First-principles data

r²SCAN+rVV10 predicts that In3AsSe3 (space group Cm) has a gap slope with pressure of 84.2 meV/GPa, a computed gap slope with log volume of -2.76 eV, a computed least direct gap slope with log volume of -2.35 eV and a hydrostatic bulk modulus of 32.8 GPa.
r²SCAN predicts that BaSn2O3 (space group Imma) has an electrons per atom (filled shells, Ba 5p) of 5.9, a band centre from the valence band top (filled shells, Ba 5p) of -12.52 eV, an electrons per atom (filled shells, Sn 5s) of 1.4, a band centre from the valence band top (filled shells, Sn 5s) of -5.26 eV, an electrons per atom (filled shells, Sn 5p) of 1.4 and a band centre from the valence band top (filled shells, Sn 5p) of -3.38 eV.
r²SCAN gives sodium protactinium tantalum nitride (Na4Pa3TaN8) (space group R-3m) an energy above hull of 44 meV/atom, a cohesive energy of 5.67 eV/atom, a density of 7.67 g/cm³ and a formation energy with spin-orbit coupling of -1.329 eV/atom.
r²SCAN gives ZrTi4Ga2 (space group Cmmm) a computed band gap of 0.0 eV.
r²SCAN gives intermetallic Fe4NiPt5 (space group P4/mmm) an absorption of a small sphere in water (400 to 700 nm) of 12 μm²/μm³ and an absorption of a small sphere in water (700 to 1350 nm) of 5.4 μm²/μm³.
r²SCAN gives intermetallic TiFePd2 (space group P4/mmm) a colour CIELAB (L*) of 83, a colour CIELAB (a*) of -1, a colour CIELAB (b*) of -1 and a colour CIELAB (C*) of 2.
r²SCAN gives Cu2ScGaO4 (space group P-3m1) a quadrupole coupling size (Sc) of 12.2 MHz, a highest NQR line (Sc) of 2.61 MHz, a field gradient Vzz (Ga) of 4.41 ×10²¹ V/m², a field gradient's asymmetry (Ga) of 0.00, a quadrupole coupling size (Ga) of 18.2 MHz and a highest NQR line (Ga) of 9.12 MHz.
r²SCAN predicts that Ni2TeSe (space group R3m) has a states at Fermi level with spin-orbit coupling of 0.63 per eV per atom.
r²SCAN predicts that Sc4ZrNi2Bi (space group I4/mcm) has a states at the Fermi level of 0.77 per eV per atom.
r²SCAN+U gives sodium cerium tin chloride (NaCeSnCl6) (space group P-31c) a net moment of 0.1 μB per atom.
r²SCAN gives intermetallic V4Mo3Pd (space group P4/mmm) a field gradient Vzz (V) of -1.34 ×10²¹ V/m², a field gradient's asymmetry (V) of 0.91, a quadrupole coupling size (V) of 1.68 MHz, a highest NQR line (V) of 0.328 MHz, a field gradient Vzz (Pd) of -0.37 ×10²¹ V/m² and a field gradient's asymmetry (Pd) of 0.00.
r²SCAN gives intermetallic Sc6FeGa2 (space group P-62m) a nearest neighbours (Sc–Fe) of 2.62 Å and a nearest neighbours (Sc–Ga) of 2.96 Å.
r²SCAN+U+rVV10 gives Rb3Cu2NiBr8 (space group P21/m) a nearest neighbours (Cu–Br) of 2.29 Å, a nearest neighbours (Ni–Br) of 2.52 Å and a nearest neighbours (Rb–Br) of 3.28 Å.
r²SCAN gives scandium iron ruthenium carbide (ScFe2RuC) (space group P4/mmm) a colour CIELAB (L*) of 75, a colour CIELAB (a*) of 4, a colour CIELAB (b*) of 6 and a colour CIELAB (C*) of 7.
r²SCAN predicts that lanthanum tantalum vanadium nitride (La2TaVN5) (space group P2_1) has an electrons per atom (filled shells, La 5d) of 1.4, a band centre from the Fermi level (filled shells, La 5d) of -4.16 eV, an electrons per atom (filled shells, La 4f) of 0.2, a band centre from the Fermi level (filled shells, La 4f) of -3.28 eV, an electrons per atom (filled shells, Ta 5d) of 2.7 and a band centre from the Fermi level (filled shells, Ta 5d) of -4.71 eV.
r²SCAN predicts that lanthanum platinum copper silicide (La3Pt2Cu2Si4) (space group Immm) has a mean interband ε2 from 800 to 2500 nm of 30.